First-principles data

- the reaction HCOOH* → CHOH* + O* on Mo(321) precovered with 7.2 Cl per nm², 1.11 nm² cell: RPBE//rev-vdW-DF2 (remark: the layer rearranges into a higher form than its reference, and a lower one may exist; any barrier to entering the layer is left out) apparent activation energy relative to the gas-phase reactant 0.76 eV
- conversion of adsorbed Ru(acac)2(CO)2 into adsorbed Ru(CH3C(O)CHC(CH2)O)(acac)(CO)2 plus adsorbed H on Ru(0001) covered beforehand with 5.0 O per nm², 1.59 nm² cell, acac: acetylacetonate: rev-vdW-DF2 (remark: this method missed its lab check on clean surfaces' barriers; any barrier to entering the layer is left out) apparent activation energy relative to the gas-phase reactant -2.49 eV